RPBE ΔSCF on r2SCAN+rVV10 geometries gives a surface Ru atom (bonded to H, 6 Al and 4 Ru; level with the adsorbate-free surface's top heavy atom; one of 2 alike) beside intact adsorbed HNEt2 on RuAl(110) (clean surface) (coverage 1.00 × 10¹⁴ cm⁻²) (remark: its lab check passed, but had no case like this) a Ru 3d5/2 chemical shift referenced to the substrate's own Ru 3d5/2 line of -0.13 eV.